Computed values

## (202̄1)-oriented CaCu5-type Co₅Th surface
r²SCAN results
WF: 3.73 eV

## Ba5LaAu2Sc3O10 in Cmcm
r²SCAN results
enthalpy of formation: -3.00 eV atom⁻¹

## LaNaS₂ in C2/m, monoclinic
r²SCAN results
volume per atom: 25.4 Å3/atom

## Y2MgTe4 in R-3m
G0W0 with spin-orbit coupling results
calculated bandgap energy: 2.06 eV